DFT results

ordered Ta0.5Nb0.5C (P-6m2, no. 187), bismuth dopant on a tantalum site (BiTa), 1 of 8 replaced
functional: DFT-PBE
remark: doubtful: it includes the strain energy of another functional's geometry
substitution energy E_sub: 6.46 eV

CoCuAl2 (P4/mmm, no. 123), zinc dopant on an aluminum site (ZnAl), 1 of 16 replaced
functional: DFT (r2SCAN)
remark: doubtful: it includes the strain energy of another functional's geometry
substitution energy E_sub: 0.12 eV

manganese silicon nitride (Pna21, no. 33), bismuth dopant on a silicon site (BiSi), 1 of 8 replaced
functional: DFT-PBE
remark: doubtful
substitution energy E_sub: 6.48 eV

TaNb2P3 (P-6m2), Mn substituting for Nb, 1 in 8
functional: DFT (r2SCAN)
remark: doubtful: it includes the strain energy of another functional's geometry
substitution energy E_sub: 2.09 eV

GaAlSbAs (R3m), Te substituting for Sb, 1 in 7
functional: SCAN
remark: doubtful: it includes the strain energy of another functional's geometry
substitution energy E_sub: 0.50 eV

ordered AlSb0.5As0.5 (P-4m2, no. 115), lead dopant on an aluminum site (PbAl), 1 of 16 replaced
functional: PET-OMAD-S (machine-learned potential)
substitution energy E_sub: 1.25 eV

lithium niobite (LiNbO2), phosphorus dopant on an oxygen site (PO), 1 of 16 replaced
functional: SevenNet-0+D3(BJ) (machine-learned potential)
substitution energy E_sub: 4.68 eV

lithium thiogallate (P-3m1, no. 164), bromine dopant on a sulfur site (BrS), 1 of 18 replaced
functional: DFT-PBEsol
substitution energy E_sub: 0.22 eV

Sn4S7Se (Pm), As substituting for S (site 7 of 7), 1 in 14
functional: PBE+D3(BJ)
substitution energy E_sub: 1.91 eV

C15 Au2Bi, germanium dopant on a bismuth site (GeBi), 1 of 8 replaced
functional: DFT (r2SCAN)
remark: doubtful: it includes the strain energy of another functional's geometry
substitution energy E_sub: 0.84 eV

α-hexacelsian (barium aluminosilicate), gallium dopant on a silicon site (GaSi), 1 of 6 replaced
functional: SevenNet-l3i5+D3(BJ) (machine-learned potential)
substitution energy E_sub: 5.26 eV

tungsten(VI) oxide (Cmcm, no. 63), molybdenum dopant on a tungsten site (MoW), 1 of 8 replaced
functional: PET-OMAD-S (machine-learned potential)
remark: doubtful: the cells may differ in a second way, such as a distortion that only some of them made, so their differences needn't come from the stated change
substitution energy E_sub: 0.97 eV

ZrTi2N3 (I4/mmm), Nb substituting for Ti, 1 in 10
functional: DFT-PBE
substitution energy E_sub: 1.23 eV

ordered Cd0.5Zn0.5S (P-4m2, no. 115), aluminum dopant on a cadmium site (AlCd), 1 of 8 replaced
functional: DFT-PBE
substitution energy E_sub: 0.05 eV

minrecordite CaZnC2O6, aluminum dopant on a carbon site (AlC), 1 of 8 replaced
functional: DFT (r2SCAN)
remark: doubtful
substitution energy E_sub: 0.00 eV

MoCoAl10 (R-3, no. 148), platinum dopant on a cobalt site (PtCo), 1 of 4 replaced
functional: MACE-MPA-0 (machine-learned potential)
substitution energy E_sub: -1.01 eV

barium zinc oxysulfide (Cmcm, no. 63), lanthanum dopant on a barium site (LaBa), 1 of 8 replaced
functional: vdW-DF-cx
remark: doubtful: it includes the strain energy of another functional's geometry
substitution energy E_sub: 0.94 eV

ordered SnS1.5Se0.5 (P3m1, no. 156), germanium dopant on a tin site (GeSn) (next to 3 S and 3 Se), 1 of 8 replaced
functional: DFT (r2SCAN)
remark: doubtful: it includes the strain energy of another functional's geometry
substitution energy E_sub: 0.93 eV

CsRbAgSbCl6 (F-43m, no. 216), arsenic dopant on an antimony site (AsSb), 1 of 4 replaced
functional: DFT-PBEsol
substitution energy E_sub: 0.72 eV

ordered W0.25Mo0.75S0.25Se1.75 (P3m1, no. 156), bismuth dopant on a selenium site (BiSe) (site 1 of 7), 1 of 21 replaced
functional: PET-OMat-S+D3(BJ) (machine-learned potential)
substitution energy E_sub: 1.74 eV

lithium hydroxide (P4/nmm, no. 129), magnesium dopant on a lithium site (MgLi), 1 of 16 replaced
functional: vdW-DF-cx
remark: doubtful: it includes the strain energy of another functional's geometry
substitution energy E_sub: 1.45 eV

B6As (R-3m), Se substituting for As, 1 in 4
functional: DFT (r2SCAN)
remark: doubtful: it includes the strain energy of another functional's geometry
substitution energy E_sub: 1.62 eV

Ti2InC MAX phase, cadmium dopant on an indium site (CdIn), 1 of 8 replaced
functional: PET-OMat-S (machine-learned potential)
substitution energy E_sub: 0.48 eV

HfPtSe2Te2 (P3m1), Sb substituting for Te (next to 3 Pt), 1 in 8
functional: rVV10
substitution energy E_sub: 0.28 eV